{"formula": "Au5Zn2", "sg": "C2/c", "xc": "PBEsol", "calculated band gap [eV]": 0.00}
{"formula": "Cd5ZnS3Se3", "sg": "P3m1", "xc": "mBJ", "calculated largest Eg near the Fermi energy [eV]": 2.124, "calculated energy gap between occupied and unoccupied states [eV]": 2.124}
{"formula": "Nb3Ru4Al", "sg": "P4/mmm", "case": "neutral Nb-site vacancy (14-fold site), 32-atom cell, chemical potentials of the pure elements", "xc": "PET-OMAD-S (machine-learned potential)", "ΔEf [eV]": 1.14}
{"formula": "WVS4", "sg": "Pmma", "case": "sheet, 1 layer", "xc": "BEEF-vdW", "work function Φ [eV]": 6.15}
{"formula": "matlockite-type BaFI", "sg": "P4/nmm", "case": "(100) surface, 9.2 Å film", "xc": "PBEsol+D3", "electron affinity χ [eV]": 0.74}
{"formula": "TiSi4C5", "sg": "Cm", "case": "neutral C-on-Si antisite defect (site 4 of 4), 30-atom cell, chemical potentials of the pure elements", "xc": "MACE-MPA-0 (machine-learned potential)", "ΔEf [eV]": 3.87}
{"formula": "Ti2In", "sg": "Cmcm", "xc": "PBEsol", "D(E) averaged from about 0.2 eV below to about 0.2 eV above EF [states/eV per atom]": 1.040}
{"formula": "Ca2PoTe", "sg": "P4/mmm", "xc": "PBEsol", "bulk modulus B0 [GPa]": 38}
{"formula": "Mg4AuZn3", "sg": "R-3m", "xc": "HSE06", "calculated band gap [eV]": 0.00}
{"formula": "Co2Sb3(10-11) surface", "sg": "R-3c", "case": "10.5 Å thin film", "xc": "PET-OMat-S (machine-learned potential)", "surface energy γ [J/m²]": 1.00}
{"formula": "Mo3S5Te", "case": "neutral Mo vacancy (next to 5 S and 1 Te) in a sheet, 27-atom cell", "xc": "PBEsol", "remark": "doubtful", "work function Φ [eV]": 4.99}
{"formula": "wurtzite cadmium(II) telluride", "case": "substitutional Cu on the Cd site, 1/18 substitution", "xc": "r2SCAN", "substitution energy E_sub [eV]": 1.54}
{"formula": "Ga8AsSb7", "sg": "Amm2", "xc": "HSEsol", "calculated largest Eg near the Fermi energy [eV]": 0.807, "calculated energy gap between occupied and unoccupied states [eV]": 0.807}
{"formula": "Ba2Ir3AgSn4", "sg": "P-4m2", "case": "neutral Ir interstitial, 30-atom cell, from the pure elements", "xc": "BEEF-vdW", "remark": "doubtful: it includes the strain energy of another functional's geometry", "ΔEf [eV]": 1.57}
{"formula": "Ti5VAlC3", "sg": "R3m", "case": "neutral Al-on-vanadium antisite defect, 40-atom cell, chemical potentials of the pure elements", "xc": "r2SCAN", "remark": "doubtful", "ΔEf [eV]": -1.88}
{"formula": "Mg4In2N", "sg": "I41/amd", "case": "neutral Mg-site vacancy (11-fold site), 28-atom cell, chemical potentials of the pure elements", "xc": "PBEsol", "ΔEf [eV]": 1.32}
{"formula": "MgIn2(10-10) surface", "sg": "P-62m", "case": "4.8 Å thin film", "xc": "PBEsol", "surface energy γ [J/m²]": 0.61}
{"formula": "V2OF4", "sg": "P-1", "xc": "r2SCAN+D3(BJ)-ATM", "maximum site-projected spin moment [μB]": 1.613}
{"formula": "Bi2Fe4SO8", "sg": "Pm", "case": "distant pair", "xc": "r2SCAN+rVV10", "remark": "not the ground state; doubtful: it includes the strain energy of another functional's geometry", "E_int of the pair (< 0 for attraction) [eV]": 0.036}
{"formula": "LaIrAl2(11-20) surface", "sg": "R3m", "case": "10.9 Å thin film", "xc": "HISS+SOC", "calculated band gap [eV]": 0.00}
{"formula": "Ga5As4Sb", "sg": "I-4m2", "case": "neutral Sb-on-Ga antisite (site 2 of 3), 30-atom cell, from the pure elements", "xc": "PBEsol", "ΔEf [eV]": 2.33}
{"formula": "CoNiCu2", "sg": "R3m", "xc": "HISS", "remark": "doubtful: the cells may be in different spin or electronic states, so their differences needn't come from the stated change", "net magnetization [μB/atom]": 0.72}
{"formula": "Ga6As5Sb", "sg": "Pm", "case": "neutral As-site vacancy (site 2 of 5), 48-atom cell, chemical potentials of the pure elements", "xc": "PBEsol", "ΔEf [eV]": 3.01}
{"formula": "YNbNi2Sn2", "sg": "R3m", "case": "neutral Nb-site vacancy, 24-atom cell, chemical potentials of the pure elements", "xc": "r2SCAN", "ΔEf [eV]": 3.42}